Calculated properties

Lu2 O10 Rb2 Ti3 (P2$_1$/c, No. 14)
functional: r2SCAN meta-GGA
shear elastic modulus: 51 GPa
elastic modulus (E): 130 GPa

Cd2 In2 Te5 (C2, No. 5)
functional: r2SCAN+rVV10
shear elastic modulus: 14 GPa
elastic modulus (E): 36 GPa

Ba6SrNi2W3O18 (P-3m1)
functional: r2SCAN meta-GGA
shear elastic modulus: 64 GPa
elastic modulus (E): 163 GPa

MoO3 (Pnma)
functional: r2SCAN+U
shear elastic modulus: 38 GPa
elastic modulus (E): 76 GPa

Cu3 Li1 O8 P4 Y8 (Aem2, No. 39)
functional: r2SCAN meta-GGA
shear elastic modulus: 67 GPa
elastic modulus (E): 171 GPa

Cu1 In5 S4 Se4 (F$\bar{4}$3m, No. 216)
functional: r2SCAN+rVV10
shear elastic modulus: 23 GPa
elastic modulus (E): 62 GPa

Cs1 O5 Sc3 (P$\bar{6}$m2, No. 187)
functional: r2SCAN meta-GGA
shear elastic modulus: 54 GPa
elastic modulus (E): 143 GPa

LaSn2Se2I3 (Cmcm)
functional: r2SCAN meta-GGA
shear elastic modulus: 10 GPa
elastic modulus (E): 25 GPa

Co7 Cs16 Li16 O32 P1 (P1, No. 1)
functional: r2SCAN+U
shear elastic modulus: 20 GPa
elastic modulus (E): 51 GPa

LiZr3Pt2N (Fd-3m)
functional: r2SCAN meta-GGA
shear elastic modulus: 77 GPa
elastic modulus (E): 201 GPa

Hf2 O6 Rb1 Y1 (P2$_1$/c, No. 14)
functional: r2SCAN+rVV10
shear elastic modulus: 55 GPa
elastic modulus (E): 141 GPa

As1 Ca2 (I4/mmm, No. 139)
functional: r2SCAN+rVV10
shear elastic modulus: 35 GPa
elastic modulus (E): 83 GPa

Hf2 S1 (P6$_3$/mmc, No. 194)
functional: r2SCAN+rVV10
shear elastic modulus: 83 GPa
elastic modulus (E): 208 GPa

Mn1 O6 Sr2 Ta1 (I4/m, No. 87)
functional: r2SCAN meta-GGA
shear elastic modulus: 82 GPa
elastic modulus (E): 211 GPa

wurtzite-derived Zn$_2$PN$_3$
functional: r2SCAN meta-GGA
shear elastic modulus: 105 GPa
elastic modulus (E): 266 GPa

rosiaite-type SrSb$_2$O$_6$
functional: r2SCAN+rVV10
shear elastic modulus: 52 GPa
elastic modulus (E): 133 GPa

Bi1 In3 S6 (C2/m, No. 12)
functional: r2SCAN+rVV10
shear elastic modulus: 16 GPa
elastic modulus (E): 41 GPa

Bi2 Ca9 Te6 (Cmc2$_1$, No. 36)
functional: r2SCAN+rVV10
shear elastic modulus: 21 GPa
elastic modulus (E): 54 GPa

Li1 O24 W4 Y9 (P$\bar{1}$, No. 2)
functional: r2SCAN meta-GGA
shear elastic modulus: 64 GPa
elastic modulus (E): 167 GPa

ordered Ba$_{1.5}$Sr$_{1.5}$Mn$_2$CrO$_9$ (P321, No. 150)
functional: r2SCAN meta-GGA
shear elastic modulus: 35 GPa
elastic modulus (E): 93 GPa

Ca3 Hf1 P2 Se2 (Cmmm, No. 65)
functional: r2SCAN+rVV10
shear elastic modulus: 50 GPa
elastic modulus (E): 122 GPa

Fe1 N1 Ni7 (P1, No. 1)
functional: r2SCAN meta-GGA
shear elastic modulus: 78 GPa
elastic modulus (E): 208 GPa

AgNiF6 (P-1)
functional: r2SCAN+U+rVV10
shear elastic modulus: 21 GPa
elastic modulus (E): 56 GPa

Fe2 Mo3 O12 (P2$_1$/c, No. 14)
functional: r2SCAN+U
shear elastic modulus: 27 GPa
elastic modulus (E): 56 GPa

ordered In$_3$AsSe$_{2.5}$S$_{0.5}$ (P1, No. 1)
functional: r2SCAN+rVV10
shear elastic modulus: 17 GPa
elastic modulus (E): 43 GPa

Cs1 La1 Te2 (C2/m, No. 12)
functional: r2SCAN+rVV10
shear elastic modulus: 14 GPa
elastic modulus (E): 36 GPa

Mg3N2 (Ia-3)
functional: r2SCAN meta-GGA
shear elastic modulus: 86 GPa
elastic modulus (E): 207 GPa

Ga1 In1 Pt1 Yb1 (Pnma, No. 62)
functional: r2SCAN meta-GGA
shear elastic modulus: 27 GPa
elastic modulus (E): 73 GPa

Ba2La2GeS3 (Pmma)
functional: GGA-PBEsol
shear elastic modulus: 31 GPa
elastic modulus (E): 79 GPa

Ge3 O8 Zn2 (P4$_3$32, No. 212)
functional: r2SCAN meta-GGA
shear elastic modulus: 66 GPa
elastic modulus (E): 175 GPa

Dy1 Na1 S2 (R$\bar{3}$m, No. 166)
functional: r2SCAN+rVV10
shear elastic modulus: 36 GPa
elastic modulus (E): 88 GPa

S22 Sn12 V5 (P$\bar{1}$, No. 2)
functional: r2SCAN+rVV10
shear elastic modulus: 17 GPa
elastic modulus (E): 44 GPa